Task: estimate the DFT-HSE06 result for a (11-20)-oriented surface of rhombohedral Pb3CdS2Se2 in #166 (8.3 Å film).
Answer: calculated band-gap energy 2.1 eV

Task: estimate the r²SCAN+SOC result for a (11-20)-oriented surface of hexagonal LaPtPdIn in #187 (4.6 Å film).
Answer: calculated band-gap energy 0.0 eV

Q: What does DFT-HSE06 give for the (001) surface of NaLiZnSe2 in C2/m (7.9 Å film)?
A: The calculated band-gap energy is 2.8 eV.

Q: What does DFT-HSE06 give for a (1 1 0)-oriented surface of tetragonal V4Mo4Cr in #139 (6.4 Å film)?
A: The calculated band-gap energy is 0.0 eV.

Q: What does DFT-PBEsol give for a (0 1 0)-oriented surface of monoclinic Sc3SiSe2 in #15 (5.7 Å film)?
A: The calculated band-gap energy is 0.0 eV.

Measurements on Ni3Al (Pm-3m) find a band gap of 0 eV (Cu3Au type, a metal, no gap).
Q: What does DFT-HSE06 give for γ′-Ni3Al in Pm-3m?
A: The calculated band-gap energy is 0.0 eV.

Task: estimate the DFT-HSE06 result for a (1 1 0)-oriented surface of monoclinic Sc8RuCu2 in #12 (4.5 Å film).
Answer: calculated band-gap energy 0.0 eV

Q: What does DFT-r2SCAN give for a (0 0 1)-oriented surface of tetragonal La4Ag2O in #139 (15.1 Å film)?
A: The calculated band-gap energy is 0.0 eV.

Task: estimate the DFT-HSE06 result for a (1 0 0)-oriented surface of tetragonal YNbSn in #129 (10.4 Å film).
Answer: calculated band-gap energy 0.0 eV

Q: What does TM give for triclinic ordered Au2Si0.5Ge0.5O3 in #1?
A: The calculated band-gap energy is 0.9 eV.

Task: estimate the HISS+SOC result for orthorhombic Pb2CdSeTe2 in #44 (remark: doubtful: the gap is so narrow that the bands may be crossed or inverted).
Answer: calculated band-gap energy 0.1 eV

Task: estimate the HISS result for LaYAgCu in P4mm.
Answer: calculated band-gap energy 0.0 eV